{"compound": "α-cristobalite SiO2(101) with 4.9 single silanols per nm²", "system": "band of the torsion of OH bonded to Si (one mode per cell) at the reacting site after the step O-H* + HfBr4 → O-HfBr3* + HBr, 1.6 nm² cell", "method": "DFT (PBEsol)", "remark": "not checked against measurements; the product may have lower forms", "infrared band strength per cell for out-of-plane polarisation [km/mol]": 1.8}
{"compound": "clean 2×1-reconstructed Si(001) surface", "system": "band of the twist of SiH2 bonded to two Ge (one mode per cell) at the reacting site after the step SiH2(g) → SiH2* (at neighbouring atoms of two dimers in one row (bare Ge and bare Ge)), computational cell 2.4 nm² in area", "method": "r²SCAN+rVV10", "remark": "not checked against measurements; this method's intensities are noisy on Si and Ge, and weak ones by twofold or more; the product may have lower forms", "infrared band strength per cell for out-of-plane polarisation [km/mol]": 0.2}
{"compound": "β-Si3N4(0001) with 6.0 NH2/nm² and 6.0 NH/nm²", "system": "band of the antisymmetric N-H stretch of NH2 bonded to Si (one mode per cell) at the reacting site before the step N-MoF5* + NH3 → N-MoF4(NH2)* + HF (earlier: MoF6 binds at N-H and loses F as HF; one surface proton had also moved), computational cell 1.5 nm² in area", "method": "DFT (PBEsol)", "remark": "not checked against measurements; rough, from few k-points", "total in-plane IR intensity per cell (both components added) [km/mol]": 64}
{"compound": "hydroxylated m-HfO2(-111) with 2.3 terminal and 2.3 bridging OH groups per nm²", "system": "band of the bend of OH bonded to two Hf (the higher in wavenumber of 2 such; one mode per cell) at the reacting site after the step O-H* + SiMe2(NMe2)2 → O-SiMe2(NMe2)* + HNMe2, computational cell 1.3 nm² in area", "method": "DFT (PBEsol)", "remark": "not checked against measurements; the product may have lower forms", "infrared band strength per cell for out-of-plane polarisation [km/mol]": 0.0}